Calculated properties

We ran r²SCAN with HSE06 band edges on aluminum-site cobalt in titanite-type CaAlSiO4F (growth conditions giving the lowest defect formation energy) (remark: further charges may be stable) and found that its formation energy with Fermi level at valence band top (charge +1) is 0.17 eV, its formation energy with Fermi level at valence band top (charge 0) is 1.27 eV, its formation energy with Fermi level at valence band top (charge -1) is 4.26 eV and its formation energy with Fermi level at valence band top (charge -2) is 10.61 eV.
We ran r2SCAN meta-GGA on V5P3 (space group P63/mcm) and found that its formation energy is -0.85 eV/atom.
We ran HSE06 hybrid DFT on N on O's site in rutile GeO2 (space group P42/mnm) and found that its net spin moment (charge 0) is 1 μB and its net spin moment (charge -1) is 0 μB.
We ran r²SCAN with HSE06 band edges on scandium-site titanium in cubic scandium fluoride (space group #221) (growth conditions giving the lowest defect formation energy) and found that its formation energy with Fermi level at valence band top (charge +1) is -5.46 eV, its formation energy with Fermi level at valence band top (charge 0) is 0.15 eV and its formation energy with Fermi level at valence band top (charge -1) is 7.84 eV.
We ran r²SCAN with HSE06 band edges on the indium self-interstitial in triclinic InGa3O6 (space group #2) and found that its unpaired electrons (charge +3) is 0.00, its unpaired electrons (charge +2) is 1 and its unpaired electrons (charge +1) is 0.00.
When a neutral O vacancy in alpha-Bi2O2(SeO3) (space group Aem2) (site 8d at 0.3 0.16 0.75, O-rich) is calculated with r²SCAN+rVV10, the formation energy is 2.62 eV.
When the (101) surface of Zr4GeSi (space group P4/mcc) (ending in 2 Zr over GeSi) is calculated with r2SCAN meta-GGA, the tensile surface stress averaged over directions is 2.0 N/m.
We ran r2SCAN meta-GGA on the (101) surface of YCu2O4 (space group I41/a) (ending in O over O and 3 Cu) and found that its work function is 6.51 eV.
When barium-site potassium in hexagonal BaGa(BO3)F2 (space group #176) is calculated with r²SCAN with HSE06 band edges (remark: further charges may be stable), the transition level above valence band (0/-1) is 1.54 eV and the transition level below conduction band (0/-1) is 5.67 eV.
When monoclinic C8H14N2O9Sr(20-1) (space group #15) (outermost layer O (out of H2O), subsurface C, C, H2O, HO2, C, H, N, HO, C, SrC2H4O, C, HO, N, H, C, HO2, H2O, C, C, H2O and HO2, from the bulk band edges) is calculated with HSE06 hybrid DFT, the ionization potential is 7.41 eV.
When a random alloy of Ba1.5Ca0.5CuO3 (space group Immm) is calculated with HSE06 hybrid DFT, the theoretical band gap is 2.64 eV.
We ran r2SCAN meta-GGA on delafossite copper scandium oxide(01-15) (space group #166) (outermost layer half a plane of ScO2, subsurface Cu) and found that its outer atoms move out from slab middle (Sc) is -0.21 Å.
When tetragonal tristrontium aluminate (space group #139) is calculated with r2SCAN meta-GGA, the nearest neighbours (Al–O) is 1.79 Å and the nearest neighbours (Sr–O) is 2.51 Å.
When trigonal GdYCBr2 (space group #156) is calculated with r²SCAN+rVV10, the magnetic moment is 1.40 μB/atom.
We ran r2SCAN meta-GGA on Si on Al's site next to a vacancy of Al in α-Al2O3 (space group R-3c) (remark: Si_Al–v_Al can rearrange into a lower defect) and found that its transition level above valence band (+1/0) is 0.37 eV, its transition level above valence band (0/-1) is 0.72 eV and its transition level above valence band (-1/-2) is 1.02 eV.
When a random alloy of Se0.875Fe0.125O2 (space group #135) is calculated with r²SCAN+rVV10 (remark: The cell didn't keep the structure that is given, since its atoms moved up to 1.5 Å from their sites and it was strained by 6%, so its values are those of a distorted form), the formation energy is -0.79 eV/atom.